Calculated properties

r2SCAN+rVV10 predicts that the point defect V_Se^{0} (next to 3 Pt) in PtTaS2Se2 in P3m1 (24-atom cell) has a density of states within about 0.4 eV of the Fermi energy of 0.369 states/eV per atom.

r2SCAN+D3(BJ) predicts that the point defect In_Zn (8-fold site) in Zn9Cu2Ca in P6/mmm (1 in 27) has a density of states within about 0.4 eV of the Fermi energy of 0.225 states/eV per atom.

DFT-PBEsol predicts that Ni2VTa5 in P-4m2 has a density of states within about 0.4 eV of the Fermi energy of 1.081 states/eV per atom, a max. Γ phonon freq. (computed cell) of 316.8 cm-1 and an alloy formation enthalpy from the Pm-3n parent compounds Ta3Ni and V3Ni of 22.84 meV/atom.

DFT-r2SCAN predicts that the point defect Mn_Fe (next to 12 Fe and 2 Si) in Fe2Si (diiron silicide) in P4/mmm (1 in 16) has a density of states within about 0.4 eV of the Fermi energy of 0.635 states/eV per atom, a spin polarisation near the Fermi level of -25.40 %, a total magnetic moment per cell of 22.49 μB and a maximum site-projected spin moment of 3.092 μB.

DFT-HSE06 predicts that CoCa2C in I-42d has a density of states within about 0.4 eV of the Fermi energy of 0.503 states/eV per atom.

DFT-r2SCAN gives a neutral Zn vacancy (14-fold site) in ScCu2Zn10 in P-1 (26-atom cell) a density of states within about 0.4 eV of the Fermi energy of 0.349 states/eV per atom.

DFT-r2SCAN predicts that Zr2TaNbNi4Ge8 in I4mm (remark: doubtful: a missing or small moment may come from starting with too little spin, or none) has a density of states within about 0.4 eV of the Fermi energy of 0.606 states/eV per atom.

DFT-HSE06 predicts that Zr9Mo4O3 in P63/mmc has a density of states within about 0.4 eV of the Fermi energy of 0.478 states/eV per atom, a Voigt–Reuss–Hill shear modulus of 80.15 GPa, a modulus of elasticity (Hill average) of 208.2 GPa, a C11 of 272.1 GPa, a C12 of 114.6 GPa and a C13 of 116.5 GPa.

r2SCAN+rVV10 predicts that Ga substituting for Al in NiAs-type AlAs in P63/mmc (1 in 24) has a density of states within about 0.4 eV of the Fermi energy of 0.192 states/eV per atom.

DFT-PBEsol predicts that the point defect Ni_Pd (next to 4 Pd and 8 V) in Pd3V2 in I4/mmm (1 in 15) has a density of states within about 0.4 eV of the Fermi energy of 0.974 states/eV per atom.

DFT-r2SCAN gives AuCuNi6Hf8 in Cm a density of states within about 0.4 eV of the Fermi energy of 0.647 states/eV per atom and an alloy formation enthalpy from the Pm parent compounds Hf4Ni3Au and Hf4Ni3Cu of -0.365 meV/atom.

DFT-PBEsol predicts that Ni3Sn in P63/mmc has a density of states within about 0.4 eV of the Fermi energy of 0.825 states/eV per atom.

DFT-r2SCAN predicts that the point defect V_Ru^{0} (site 2 of 3) in Cu3CoRu3Ti5 in P4mm (48-atom cell) has a density of states within about 0.4 eV of the Fermi energy of 0.833 states/eV per atom, a spin polarisation near the Fermi level of -6.20 %, a total magnetic moment per cell of 3.372 μB and a maximum site-projected spin moment of 1.635 μB.

r2SCAN+rVV10 gives Co4TaZr in F-43m a density of states within about 0.4 eV of the Fermi energy of 1.043 states/eV per atom, a spin polarisation near the Fermi level of 3.95 % and a maximum site-projected spin moment of 1.420 μB.

DFT-r2SCAN predicts that the point defect Te_Se in Cu2PSe4 in I-42m (1 in 20) has a density of states within about 0.4 eV of the Fermi energy of 0.637 states/eV per atom.

r2SCAN-L predicts that the point defect C_i^{0} in Pd8Si2P in P-1 (33-atom cell) has a density of states within about 0.4 eV of the Fermi energy of 0.321 states/eV per atom.

DFT-PBEsol predicts that Mg4Pt2Ag5Pd in Cm has a density of states within about 0.4 eV of the Fermi energy of 0.316 states/eV per atom and an alloy formation enthalpy from the Cmmm parent compounds Mg2PtPd3 and Mg2PtAg3 of -6.551 meV/atom.

DFT-HSE06 gives the point defect V_Al^{0} (12-fold site) in Al5PdY in P4/mmm (28-atom cell) a density of states within about 0.4 eV of the Fermi energy of 0.230 states/eV per atom.

WC gives the point defect Zn_Au in Au2CoSc3 in P4/mmm (25% Zn) a density of states within about 0.4 eV of the Fermi energy of 0.739 states/eV per atom, a spin polarisation near the Fermi level of 1.85 % and a maximum site-projected spin moment of 0.687 μB.

rev-vdW-DF2+SOC gives Mn3Co3Ni4 in P4mm a density of states within about 0.4 eV of the Fermi energy of 1.474 states/eV per atom, a maximum site-projected spin moment of 1.637 μB and a maximum on-site orbital magnetic moment (absolute value) of 0.083 μB.

DFT-PBEsol predicts that Mo3WP6SbAs in Cm has a density of states within about 0.4 eV of the Fermi energy of 0.217 states/eV per atom, a Voigt–Reuss–Hill shear modulus of 120.3 GPa, a modulus of elasticity (Hill average) of 294.6 GPa, a max. Γ phonon freq. (computed cell) of 492.8 cm-1, an alloy formation enthalpy from the Cm parent compounds WMo3P6As2 and WMo3P6Sb2 of 2.555 meV/atom and a polycrystalline Poisson's ratio ν (Hill average) of 0.224.

DFT-PBEsol gives the point defect V_Au^{0} in Cu2AgAu in P4/mmm (32-atom cell) a density of states within about 0.4 eV of the Fermi energy of 0.288 states/eV per atom.

DFT (LDA) gives the point defect Ag_Ir in IrY2Si2 in C2/m (1 in 6) a density of states within about 0.4 eV of the Fermi energy of 0.615 states/eV per atom.

DFT-r2SCAN predicts that MnP-type palladium monosilicide has a density of states within about 0.4 eV of the Fermi energy of 0.265 states/eV per atom.